PBEsol gives Fr2NbRbTe4 (space group I-42m, no. 121) a hole mass (harmonic mean over directions) of 0.969 m_e, an elastic constant C11 of 26.13 GPa, an elastic constant C12 of 3.96 GPa, an elastic constant C13 of 3.54 GPa and an elastic constant C33 of 24.51 GPa.